Calculated properties

Hf2VN3 (space group P-3m1); PBEsol (remark: doubtful); N(E) within ~0.2 eV of EF 0.489 states/eV per atom
Cd5S4Se (space group R3m); PBE; calculated Eg (direct) 0.768 eV
ferroelectric LiNbO3 (space group R3c), uniaxial strain ε = -1% along [1-100]; LDA (remark: doubtful); electron effective mass m* 1.12 m0
WMo (space group Cmme), at 6 GPa; PET-OMat-S (machine-learned potential); lowest zone-center optical phonon frequency (negative if imaginary) 103.5 cm^-1
Ga3Al3As5Sb (space group Cm), -1% biaxial strain in the (001) plane; mBJ; directional harmonic mean hole mass ⟨1/mh*⟩⁻¹ 0.250 m0
CaHgOS (space group P63mc); LDA; bulk modulus K 75 GPa
Sc2LuAlO6 (space group R3); r²SCAN; ΔEf -3.7 eV per atom
AgVSe2 (space group R-3m); PBEsol (remark: not the ground state); DOS at the Fermi level 1.058 states/eV per atom; ⟨vF⟩ 1.538 10⁵ m/s; spin polarization P close to the Fermi level 99.23 %; max. atomic spin moment ms 1.755 μ_B
PbSnPAs (space group R3m); PBE+D3(BJ); ΔEf 0.1 eV per atom
MgCdZnO3 (space group Cm), +1% biaxial strain in the (001) plane; PBEsol; calculated energy band gap 0.7 eV
Ca2V2O5 (space group Pbam), -2.4% uniaxial strain along [100]; PBE (remark: not the ground state); average volume per atom 12 Å^3/atom
PtAu (space group P-6m2), -1% uniaxial strain along [0001]; MS2; average volume per atom 16 Å^3/atom
Zr3Ti2Si3 (space group P63/mcm); RPBE; N(E) within ~0.4 eV of EF 0.624 states/eV per atom
Na4SSe (space group P4/mmm), +2% biaxial strain parallel to (001); LDA; average volume per atom 24 Å^3/atom
GeSi5 (space group Imm2); PBE; ΔEf 0.0 eV per atom
Ir6PtNi (space group P-6m2); r²SCAN; N(E) within ~0.2 eV of EF 1.663 states/eV per atom